{"compound": "ordered Ba₀.₅Sr₀.₅Mg₂InGa", "space_group": "Amm2, orthorhombic", "method": "PBEsol", "N(E) within ~0.2 eV of E_F [states/eV per atom]": 0.520}
{"compound": "orthorhombic NiGe", "space_group": "Pnma, orthorhombic", "system": "under biaxial strain of -3% in the (001) plane", "method": "WC", "N(E) within ~0.2 eV of E_F [states/eV per atom]": 0.376, "direction-averaged in-plane stress σ_ip (positive for tension) [GPa]": -6.710}
{"compound": "ZnAgCu₂", "space_group": "P4/mmm, tetragonal", "method": "BLYP", "N(E) within ~0.2 eV of E_F [states/eV per atom]": 0.289, "mean Fermi velocity ⟨v_F⟩ [10⁵ m/s]": 11.07}
{"compound": "Rh₂Pt", "space_group": "P3̄m1, trigonal", "system": "at the lattice parameters of PtPd₂", "method": "r2SCAN", "N(E) within ~0.2 eV of E_F [states/eV per atom]": 1.682, "mean Fermi velocity ⟨v_F⟩ [10⁵ m/s]": 3.796, "intraband plasma frequency ω_p (isotropic average) [eV]": 7.915, "ħω_p,ab [eV]": 8.303, "ρ_0λ averaged over transport directions [10⁻¹⁶ Ω m²]": 3.934, "basal-plane resistivity scaling figure of merit (ρ_0λ) [10⁻¹⁶ Ω m²]": 3.696}
{"compound": "La₃Te₂S", "space_group": "P3̄m1, trigonal", "system": "at 2 gigapascals", "method": "r2SCAN+SOC", "N(E) within ~0.2 eV of E_F [states/eV per atom]": 0.647}
{"compound": "Zr₄C₃O", "space_group": "Cmmm, orthorhombic", "system": "at the lattice parameters of Ti₄C₃O", "method": "HSE06", "N(E) within ~0.2 eV of E_F [states/eV per atom]": 0.162}
{"compound": "Ag₅MgSr", "space_group": "I4̄m2, tetragonal", "system": "uniaxial strain ε = +1.5% along [001]", "method": "AM05", "N(E) within ~0.2 eV of E_F [states/eV per atom]": 0.397}
{"compound": "PtTiHfSe₆", "space_group": "P3m1, trigonal", "method": "HSE06+D3(BJ)", "N(E) within ~0.2 eV of E_F [states/eV per atom]": 0.088}
{"compound": "NiAu₂Sr₂O₂Se₂", "space_group": "I4/mmm, tetragonal", "method": "AM05", "N(E) within ~0.2 eV of E_F [states/eV per atom]": 0.607, "spin polarization around the Fermi energy [%]": -43.87}
{"compound": "VHfCSi", "space_group": "Pmn2₁, orthorhombic", "method": "HSE06", "N(E) within ~0.2 eV of E_F [states/eV per atom]": 0.446}
{"compound": "In5PBi2Sb2", "space_group": "C2/m", "method": "HSE06", "N(E) within ~0.2 eV of E_F [states/eV per atom]": 0.357}
{"compound": "NiCo₂Nb", "space_group": "P4/mmm, tetragonal", "method": "r2SCAN+rVV10", "N(E) within ~0.2 eV of E_F [states/eV per atom]": 0.313, "mean Fermi velocity ⟨v_F⟩ [10⁵ m/s]": 3.704, "spin polarization around the Fermi energy [%]": -78.21, "largest on-site spin moment [μ_B]": 0.640}
{"compound": "AuY", "space_group": "Cmcm, orthorhombic", "method": "r2SCAN", "N(E) within ~0.2 eV of E_F [states/eV per atom]": 0.705, "mean Fermi velocity ⟨v_F⟩ [10⁵ m/s]": 3.832}
{"compound": "WV₄", "space_group": "R3̄m, rhombohedral", "method": "PBEsol", "N(E) within ~0.2 eV of E_F [states/eV per atom]": 1.388, "Hill-averaged shear modulus G_H [GPa]": 53.32, "Hill-averaged Young's modulus [GPa]": 148.0, "single-crystal elastic constant C11 [GPa]": 284.8, "single-crystal elastic constant C12 [GPa]": 182.8, "single-crystal elastic constant C13 [GPa]": 189.3}
{"compound": "AlHf₂Si₂", "space_group": "Immm, orthorhombic", "system": "under biaxial strain of +1.6% in the (010) plane", "method": "vdW-DF3-opt2", "N(E) within ~0.2 eV of E_F [states/eV per atom]": 0.424}
{"compound": "Al₂Fe₃Ge", "space_group": "P3̄m1, trigonal", "method": "r2SCAN+SOC", "remark": "doubtful", "N(E) within ~0.2 eV of E_F [states/eV per atom]": 0.832, "largest on-site spin moment [μ_B]": 0.863, "largest single-atom μ_orb (magnitude) [μ_B]": 0.034}